First-principles data

We ran DFT (r2SCAN) on C2HfTa [C2/m, #12] and found that its density of states N(E) averaged over approximately EF ± 0.4 eV is 0.254 states/eV per atom.
We ran HSEsol on Bi3Pd8SbSr4 [Fmm2, #42] and found that its density of states N(E) averaged over approximately EF ± 0.4 eV is 0.319 states/eV per atom.
When Pb2Sn3HgTe6 [C2/m] is calculated with DFT (PBEsol), the density of states N(E) averaged over approximately EF ± 0.4 eV is 0.311 states/eV per atom.
When Cd2CuHgTe4 [Pmm2, #25] is calculated with DFT (r2SCAN), the density of states N(E) averaged over approximately EF ± 0.4 eV is 0.452 states/eV per atom.